DFT results

## ordered W0.75Mo0.25C (Imm2, orthorhombic), (100) surface, film thickness 4.3 Å
DFT-r2SCAN results
workfunction: 4.49 eV

## Cu10Sn5Te13I2 (P1, triclinic), distant dopant pair
DFT-PBEsol results
E_int of the pair (< 0 for attraction): -0.054 eV

## ZrFe4Au (F-43m, cubic), Al incorporated on the Fe sublattice, substitution level 1/16
OFR2 results
average DOS within approximately ±0.4 eV of the Fermi level: 0.793 states/eV per atom
spin polarization around the Fermi energy: -38.71 %
total spin moment per cell: 31.06 Bohr magnetons
maximum local spin moment: 2.335 Bohr magnetons

## Hf3ZnO (Cmcm, orthorhombic), (110) surface, film thickness 6.4 Å
MACE-MPA-0 (machine-learned potential) results
specific surface energy: 1.82 J/m2